First-principles data

Task: estimate the r2SCAN result for CaGeN (C2/m, #12).
Answer: shear modulus 39 GPa and Young's modulus 98 GPa

Task: estimate the r2SCAN result for zincite (zinc monoxide).
Answer: shear modulus 42 GPa and Young's modulus 115 GPa
Measurements on it find a shear modulus of 46 GPa (wurtzite, single crystal, average computed from measured stiffnesses) and a Young's modulus of 124 GPa (298 K).